Calculated properties

When LiInSnTe4 (I-4) is calculated with r2SCAN+rVV10, the density is 5.22 g/cm³ and the cohesive energy is 3.01 eV/atom.

We ran r²SCAN on Ta<sub>3</sub>W<sub>5</sub>ReRu (P4mm) and found that its density is 18.03 g/cm³, its energy above competing phases is 41 meV/atom, its cohesive energy is 7.95 eV/atom and its states at Fermi level is 0.53 per eV per atom.

When Pd<sub>2</sub>Sb (P6<sub>3</sub>/mmc) is calculated with r²SCAN, the density is 10.68 g/cm³, the energy above competing phases is 95 meV/atom, the cohesive energy is 3.93 eV/atom and the states at Fermi level is 0.46 per eV per atom. When Pd2Sb (naldrettite, Cmc21) is measured, the density is 10.694 g/cm³ (calculated from X-ray cell).

When Ni2BeH (I-4m2) is calculated with r²SCAN, the density is 6.83 g/cm³, the cohesive energy is 4.06 eV/atom and the states at Fermi level is 0.357 per eV per atom.

When Nb<sub>6</sub>AuPb (Pm-3) is calculated with r²SCAN, the density is 10.84 g/cm³, the energy above competing phases is 65 meV/atom, the cohesive energy is 5.62 eV/atom and the states at Fermi level is 1.46 per eV per atom.

When AgSbTe2 (R-3m) is calculated with HSE06, the density is 7.11 g/cm³ and the energy above competing phases is 28 meV/atom. In experiments on AgSbTe2 (Fm-3m), the density is 7.12 g/cm³ (composition may be Ag19Sb29Te52).

We ran r2SCAN+rVV10 on Hf2ZrN3I3 (Pmmn) and found that its density is 6.70 g/cm³, its energy above competing phases is 1 meV/atom and its cohesive energy is 5.91 eV/atom.

We ran r²SCAN on PtGe4S4 (I-4) and found that its density is 4.76 g/cm³, its energy above competing phases is 224 meV/atom and its cohesive energy is 3.87 eV/atom.

We ran PBEsol on RbCd4SnAs2 (R-3m) and found that its density is 6.08 g/cm³ and its states at Fermi level is 0.19 per eV per atom.

When Li<sub>2</sub>InSbS<sub>4</sub> (P2/c) is calculated with r²SCAN, the density is 4.00 g/cm³, the energy above competing phases is 72 meV/atom and the cohesive energy is 3.38 eV/atom.

We ran r²SCAN on CaMgBeN<sub>2</sub> (I4mm) and found that its density is 2.64 g/cm³ and its cohesive energy is 4.38 eV/atom.

We ran r²SCAN on Ti<sub>3</sub>In (Pm-3m) and found that its density is 5.74 g/cm³, its energy above competing phases is -25 meV/atom, its cohesive energy is 4.31 eV/atom and its states at Fermi level is 0.58 per eV per atom.

When SrPdTl2 (Cmcm) is calculated with r²SCAN, the density is 9.69 g/cm³, the energy above competing phases is -26 meV/atom, the cohesive energy is 3.01 eV/atom and the states at Fermi level is 0.52 per eV per atom.

We ran PBE on ZrPH (P-6m2) and found that its density is 5.27 g/cm³, its energy above competing phases is -107 meV/atom, its cohesive energy is 5.04 eV/atom and its states at Fermi level is 0.01 per eV per atom.

We ran r²SCAN on ordered Mg<sub>0.5</sub>Zn<sub>0.5</sub>O (I4<sub>1</sub>/amd) and found that its density is 5.31 g/cm³, its energy above competing phases is 46 meV/atom and its cohesive energy is 4.47 eV/atom.

When ThRuBi (F-43m) is calculated with PBEsol, the density is 11.88 g/cm³ and the states at Fermi level is 2.15 per eV per atom.

When Cd<sub>2</sub>Ge<sub>3</sub>O<sub>8</sub> (C2/m) is calculated with r²SCAN, the density is 6.41 g/cm³, the energy above competing phases is -4 meV/atom and the cohesive energy is 4.50 eV/atom.

When Lu6(BO3)4(CO3)2(C2O4) (P21/c) is calculated with r²SCAN, the density is 5.58 g/cm³ and the cohesive energy is 6.78 eV/atom.

We ran r²SCAN on Pd2CuH2 (I4/mmm) and found that its density is 9.83 g/cm³, its energy above competing phases is 17 meV/atom and its states at Fermi level is 0.18 per eV per atom.

When Tc<sub>2</sub>MnSi (Fm-3m) is calculated with r²SCAN, the density is 8.96 g/cm³, the energy above competing phases is -100 meV/atom, the cohesive energy is 5.53 eV/atom and the states at Fermi level is 0.47 per eV per atom.

We ran r2SCAN+rVV10 on Li2PbBi (I4/mmm) (no spin) and found that its density is 7.75 g/cm³, its cohesive energy is 2.59 eV/atom and its states at Fermi level is 0.191 per eV per atom.

When Th<sub>2</sub>MgCu<sub>2</sub>P<sub>4</sub> (R-3m) is calculated with r²SCAN, the density is 6.76 g/cm³ and the cohesive energy is 4.91 eV/atom.

When MgAs<sub>2</sub>O<sub>6</sub> (P-31m) is calculated with r2SCAN+rVV10, the density is 5.06 g/cm³, the energy above competing phases is -69 meV/atom and the cohesive energy is 4.62 eV/atom.

When Sr<sub>3</sub>In<sub>3</sub>N (Cmcm) is calculated with r2SCAN+rVV10, the density is 5.46 g/cm³, the energy above competing phases is 35 meV/atom, the cohesive energy is 3.29 eV/atom and the states at Fermi level is 0.29 per eV per atom.

When Sr2Ca2SbBr5 (Immm) is calculated with r2SCAN+rVV10, the density is 3.93 g/cm³, the energy above competing phases is 24 meV/atom and the cohesive energy is 3.95 eV/atom.

We ran r²SCAN on MgFeAlH<sub>6</sub> (F-43m) and found that its density is 3.16 g/cm³, its energy above competing phases is 162 meV/atom, its cohesive energy is 2.72 eV/atom and its states at Fermi level is 0.12 per eV per atom.

When Ba<sub>2</sub>As (I4/mmm) is calculated with r2SCAN+rVV10, the density is 5.22 g/cm³, the energy above competing phases is 65 meV/atom and the states at Fermi level is 0.52 per eV per atom.

When cubic InN is calculated with r2SCAN+rVV10, the density is 6.91 g/cm³, the energy above competing phases is 13 meV/atom, the cohesive energy is 3.86 eV/atom and the states at Fermi level is 0.00 per eV per atom. Experimentally, InN (F-43m) has a density of 6.97 g/cm³ (cubic, X-ray). Experimentally, InN (wurtzite, P63mc) has a cohesive energy of 175 kcal/mol.

When TiRh3 (Pm-3m) is calculated with r²SCAN, the density is 10.62 g/cm³, the cohesive energy is 5.92 eV/atom and the states at Fermi level is 0.825 per eV per atom. In experiments on TiRh3 (Pm-3m), the density is 10.51 g/cm³.

When RbNbSeS2 (Cmc21) is calculated with r²SCAN, the density is 3.84 g/cm³ and the cohesive energy is 4.36 eV/atom.

When tetragonal FeTlO₂ (I-42d, #122) is calculated with r2SCAN+rVV10, the density is 7.54 g/cm³ and the cohesive energy is 4.58 eV/atom.

When Pt<sub>2</sub>B (P6<sub>3</sub>/mmc) is calculated with r2SCAN+rVV10, the density is 17.55 g/cm³, the energy above competing phases is 83 meV/atom, the cohesive energy is 6.37 eV/atom and the states at Fermi level is 0.61 per eV per atom.